Crystal; Symmetry; Method; Remark; Total magnetic moment per atom [μ_B/atom]; expt.
PrWN3; #33; r2SCANh; 4f moments left out; 0.00; -
Mn3Fe2Ge3; P63/mcm; r2SCAN meta-GGA; -; 1.82; -
As4S3; #186; r2SCAN+rVV10; -; 0.00; -
P4S6; #14; r2SCAN+rVV10; -; 0.00; -
Ca4MnGe; #129; r2SCAN meta-GGA; -; 0.00; -
BeThO3; #221; r2SCANh; -; 0.00; -
Er7Ir2Se2; #44; r2SCAN meta-GGA; 4f moments left out; 0.00; -
LiCaAlSb2; P3m1; HSE06 hybrid DFT; -; 0.00; -
CuB3SeS3; #71; r2SCAN meta-GGA; -; 0.00; -
AlGeO2N; #9; r2SCAN meta-GGA; -; 0.00; -
YAg3In2; #164; r2SCAN meta-GGA; -; 0.00; -
AtI; Cmc21; r2SCAN+D4; -; 0.00; -
CsTi2SbO6; #173; r2SCAN meta-GGA; -; 0.00; -
Mo2GeSi; P-6m2; r2SCAN meta-GGA; -; 0.00; -
Cs2WO4; #62; r2SCAN meta-GGA; -; 0.00; -
K3SnBi2; #63; r2SCAN+rVV10; -; 0.00; -
Cd2GaAsS2; #156; r2SCAN+rVV10; -; 0.00; -
Li4Ta4Co4NiGe5; I-4; r2SCAN meta-GGA; -; 0.00; -
Ba2SrWO6; #14; HSE06 hybrid DFT; -; 0.00; -
Sc2GaN3; #36; r2SCAN meta-GGA; -; 0.00; -
L10 NiCu; -; r2SCAN meta-GGA; -; 0.18; -
ZnGa2SnP4; #121; HSE06+D3; -; 0.00; -
Sb2TeSe2; P-3m1; r2SCAN+rVV10; -; 0.00; -
Cs2Si2O3Se2; #215; HSE06 hybrid DFT; -; 0.00; -
ErHg2In; #225; DFT-LDA; 4f moments left out; 0.00; -
Mg2SeS; P-4m2; r2SCAN meta-GGA; -; 0.00; -
Sr2TaO4; I4/mmm; r2SCAN meta-GGA; -; 0.00; -
GdFeNi4; #51; r2SCAN meta-GGA; -; 0.47; GdFeNi4 (P6/mmm): saturation moment per atom = 0.542 μB
Ti5O8; #8; r2SCAN meta-GGA; the magnetic order is undecided; 0.03; -
Pb2Bi7Se; #160; r2SCAN+rVV10; -; 0.00; -
HgZn10Pb; #141; r2SCAN meta-GGA; -; 0.00; -
ZnCN2; I-4m2; r2SCAN+rVV10; -; 0.00; -